At the PET-OMat-S (machine-learned potential) level, Ru2CoAl2 [#139] shows a lowest zone-centre optic mode frequency (negative when imaginary) of 143.7 1/cm.
At the rigid-ion Morse (force field) level, CaZnO2 [Pnma] shows a lowest zone-centre optic mode frequency (negative when imaginary) of 67.84 1/cm.
At the PET-OMat-S (machine-learned potential) level, VW2GeSi5 [#107] shows a lowest zone-centre optic mode frequency (negative when imaginary) of 104.3 1/cm.
According to PET-MAD-S 1.6 (machine-learned potential), TiV2 [#139] has a lowest zone-centre optic mode frequency (negative when imaginary) of 199.4 1/cm.
At the MACE-MPA-0 (machine-learned potential) level, CdHg4Se2Te3 [I-4m2] shows a lowest zone-centre optic mode frequency (negative when imaginary) of 21.74 1/cm.
At the PET-MAD-S 1.6 (machine-learned potential) level, Ga2Al3As4Sb [Imm2] shows a lowest zone-centre optic mode frequency (negative when imaginary) of 54.77 1/cm.
According to SevenNet-0 (machine-learned potential), Mg3Pt7 [#12] has a lowest zone-centre optic mode frequency (negative when imaginary) of 50.18 1/cm.
According to GGA-PBEsol, BaAg2GaGe [#129] has a lowest zone-centre optic mode frequency (negative when imaginary) of 40.38 1/cm.
According to EAM (force field), AgCu2Al2 [P4/mbm] has a lowest zone-centre optic mode frequency (negative when imaginary) of 34.63 1/cm.
At the PET-OMat-S (machine-learned potential) level, CaGa3Al [I4mm] shows a lowest zone-centre optic mode frequency (negative when imaginary) of 34.09 1/cm.
According to PET-OMAD-S (machine-learned potential), Y6PdCu5 [Cmmm] has a lowest zone-centre optic mode frequency (negative when imaginary) of 54.18 1/cm.
At the GGA-PBEsol level, Co2Pt2NiAl [#12] shows a lowest zone-centre optic mode frequency (negative when imaginary) of 102.0 1/cm.
At the PET-OMat-S (machine-learned potential) level, LaTiAlGe2 [#119] shows a lowest zone-centre optic mode frequency (negative when imaginary) of 112.9 1/cm.
At the rVV10 level, HfZr4Se10 [#12] shows a lowest zone-centre optic mode frequency (negative when imaginary) of 34.24 1/cm.
According to GGA-PBEsol, HfZrCSi [#123] has a lowest zone-centre optic mode frequency (negative when imaginary) of 69.02 1/cm.
At the Stillinger-Weber (force field) level, Hg3ZnSe4 [I-42m] shows a lowest zone-centre optic mode frequency (negative when imaginary) of 67.67 1/cm.